Computed values

compound, system, method, remark, result
amorphous In-Ga oxide (In:Ga = 1:5), "Ga atom (bonded to 4 O; 4.00 Å from the defect) at an O vacancy with one H 2.8 Å away (charge -1; as H on metal; the missing O was bonded to 3 Ga; the metals nearest to the vacant site are Ga at 1.5 Å, Ga at 1.7 Å, Ga at 2.2 Å, Ga at 3.2 Å and Ga at 3.3 Å)", HSE06 on r2SCAN geometries, "such values missed their lab check; a learned potential made the glass; metals trap two of the electrons, and in HSE06 such forms are almost never as stable as charge +1", quadrupole coupling C_Q of ⁷¹Ga 30.0 MHz
amorphous In-Ga-Zn oxide (In:Ga:Zn = 2:1:2), "Ga atom (with a share of the trapped electrons; neighbours O at 1.92, 1.94 and 1.97 Å; nearest metal Zn at 2.41 Å; 1.82 Å from the defect) at an O vacancy holding one H (charge -1; as H on metal; the missing O was bonded to 1 In, 1 Ga and 1 Zn; nearest metals Ga at 1.8 Å, Zn at 1.9 Å, Zn at 2.5 Å, In at 2.7 Å and Ga at 3.6 Å)", HSE06 on r2SCAN geometries, "such values missed their lab check; a learned potential made the glass; it may ionize in a larger cell; metals trap two of the electrons, and in HSE06 such forms are almost never as stable as charge +1", quadrupole coupling C_Q of ⁷¹Ga -28.7 MHz; field-gradient asymmetry η 0.41
a-In-Ga-O (cation ratio In:Ga = 1:2), "Ga atom (bonded to 4 O at 1.79 to 1.89 Å), undefected host, quenched structure no. 7", HSE06 on r2SCAN geometries, such values missed their lab check; a learned potential made the glass, quadrupole coupling C_Q of ⁷¹Ga -15.8 MHz
a-Ga-Zn-O (cation ratio Ga:Zn = 5:1), "Ga atom (bonded to 5 O; 3.00 Å from the defect) at interstitial H (charge -1; as H on metal; nearest metals Ga at 1.7 Å, Zn at 1.7 Å, Ga at 3.0 Å, Ga at 3.1 Å and Ga at 3.2 Å)", LAK on r2SCAN geometries, such values missed their lab check; a learned potential made the glass; usually not the lowest form at this charge; includes a lasting rearrangement of the glass, quadrupole coupling C_Q of ⁷¹Ga -17.7 MHz